Simulation summary

LaCo2P2 (space group P4/nmm, tetragonal)
functional: r2SCAN meta-GGA
optical dielectric constant (real part, 633 nm): 4.4
dielectric loss factor ε″ at 633 nm wavelength: 15

BaPt4Bi12 (space group Im-3, cubic)
functional: r2SCAN+rVV10
optical dielectric constant (real part, 633 nm): -6.1
dielectric loss factor ε″ at 633 nm wavelength: 24

SrZrPd2Sb2 (space group P-3m1, trigonal)
functional: r2SCAN meta-GGA
optical dielectric constant (real part, 633 nm): 12
dielectric loss factor ε″ at 633 nm wavelength: 18

CaYGa3 (space group Cmcm)
functional: r2SCAN meta-GGA
optical dielectric constant (real part, 633 nm): 5.0
dielectric loss factor ε″ at 633 nm wavelength: 16

La4Pd12Au (space group Im-3m, cubic)
functional: r2SCAN meta-GGA
optical dielectric constant (real part, 633 nm): 13
dielectric loss factor ε″ at 633 nm wavelength: 15

BaAg6Ga2 (space group P4/mmm, tetragonal)
functional: r2SCAN meta-GGA
optical dielectric constant (real part, 633 nm): -13
dielectric loss factor ε″ at 633 nm wavelength: 17

HfFe2Al10 (space group Cmcm, orthorhombic)
functional: r2SCAN meta-GGA
optical dielectric constant (real part, 633 nm): 7.6
dielectric loss factor ε″ at 633 nm wavelength: 29

CoGa2 (space group I4/mmm, tetragonal)
functional: r2SCAN meta-GGA
optical dielectric constant (real part, 633 nm): -0.69
dielectric loss factor ε″ at 633 nm wavelength: 15

Ba2Zn4Ga3Al (space group P-4m2, tetragonal)
functional: r2SCAN meta-GGA
optical dielectric constant (real part, 633 nm): 0.87
dielectric loss factor ε″ at 633 nm wavelength: 18

Sb8Te9 (space group R-3m, rhombohedral)
functional: r2SCAN+rVV10
optical dielectric constant (real part, 633 nm): -5.7
dielectric loss factor ε″ at 633 nm wavelength: 59

YCoP (space group I4_1md, tetragonal)
functional: r2SCAN meta-GGA
optical dielectric constant (real part, 633 nm): -6.2
dielectric loss factor ε″ at 633 nm wavelength: 14

Ru3GaAl2 (space group Cmmm, orthorhombic)
functional: r2SCAN meta-GGA
optical dielectric constant (real part, 633 nm): -3.3
dielectric loss factor ε″ at 633 nm wavelength: 3.2

ScZrPt2 (space group Cmcm, orthorhombic)
functional: r2SCAN meta-GGA
optical dielectric constant (real part, 633 nm): -3.3
dielectric loss factor ε″ at 633 nm wavelength: 17

ScHfAl (space group P6_3/mmc, hexagonal)
functional: r2SCAN meta-GGA
optical dielectric constant (real part, 633 nm): 1.2
dielectric loss factor ε″ at 633 nm wavelength: 13

ordered W0.5Mo0.5Ni2 (space group Pmmm, orthorhombic)
functional: r2SCAN meta-GGA
optical dielectric constant (real part, 633 nm): 5.4
dielectric loss factor ε″ at 633 nm wavelength: 31

Zn8Ga6Al (space group R-3, rhombohedral)
functional: r2SCAN meta-GGA
optical dielectric constant (real part, 633 nm): -45
dielectric loss factor ε″ at 633 nm wavelength: 35

Y8Ge3BiTe4 (space group R-3m, rhombohedral)
functional: r2SCAN+rVV10
optical dielectric constant (real part, 633 nm): 7.6
dielectric loss factor ε″ at 633 nm wavelength: 12

HfCu6Ga6 (space group Immm, orthorhombic)
functional: r2SCAN meta-GGA
optical dielectric constant (real part, 633 nm): -1.3
dielectric loss factor ε″ at 633 nm wavelength: 24

V5W4Pd (space group P4/mmm, tetragonal)
functional: r2SCAN meta-GGA
optical dielectric constant (real part, 633 nm): -7.1
dielectric loss factor ε″ at 633 nm wavelength: 24

DyNiSn (space group P-62m, hexagonal)
functional: r2SCAN meta-GGA
optical dielectric constant (real part, 633 nm): -0.30
dielectric loss factor ε″ at 633 nm wavelength: 24

BaFe2As2 (Ba122) (space group I4/mmm, tetragonal)
functional: r2SCAN meta-GGA
optical dielectric constant (real part, 633 nm): 5.7
dielectric loss factor ε″ at 633 nm wavelength: 16

Sc4Pd15Bi (space group P4/mmm)
functional: r2SCAN meta-GGA
optical dielectric constant (real part, 633 nm): 16
dielectric loss factor ε″ at 633 nm wavelength: 26

Ti2Ni2Sn (space group P4/mbm, tetragonal)
functional: r2SCAN meta-GGA
optical dielectric constant (real part, 633 nm): 0.90
dielectric loss factor ε″ at 633 nm wavelength: 31

Sr2Au6GaSi (space group R-3m, rhombohedral)
functional: r2SCAN meta-GGA
optical dielectric constant (real part, 633 nm): -8.9
dielectric loss factor ε″ at 633 nm wavelength: 14

CoNi2Cu (space group R-3m, rhombohedral)
functional: r2SCAN meta-GGA
optical dielectric constant (real part, 633 nm): -13
dielectric loss factor ε″ at 633 nm wavelength: 19

SrLa2Rh9 (space group R-3m, rhombohedral)
functional: r2SCAN meta-GGA
optical dielectric constant (real part, 633 nm): -9.9
dielectric loss factor ε″ at 633 nm wavelength: 28

Mo2Pd3Pt2 (space group C2/m, monoclinic)
functional: r2SCAN meta-GGA
optical dielectric constant (real part, 633 nm): -6.4
dielectric loss factor ε″ at 633 nm wavelength: 36

YAgAl (space group C2/m, monoclinic)
functional: r2SCAN meta-GGA
optical dielectric constant (real part, 633 nm): -5.2
dielectric loss factor ε″ at 633 nm wavelength: 13

SrSbAs (space group P2_1/m, monoclinic)
functional: r2SCAN+rVV10
optical dielectric constant (real part, 633 nm): 4.9
dielectric loss factor ε″ at 633 nm wavelength: 6.5

Nb2VRu (space group P4/mmm)
functional: r2SCAN meta-GGA
optical dielectric constant (real part, 633 nm): -6.7
dielectric loss factor ε″ at 633 nm wavelength: 37

LaY2Pt9 (space group R-3m, rhombohedral)
functional: r2SCAN meta-GGA
optical dielectric constant (real part, 633 nm): -2.6
dielectric loss factor ε″ at 633 nm wavelength: 28

ScTaB4 (space group P6/mmm, hexagonal)
functional: r2SCAN meta-GGA
optical dielectric constant (real part, 633 nm): 2.1
dielectric loss factor ε″ at 633 nm wavelength: 23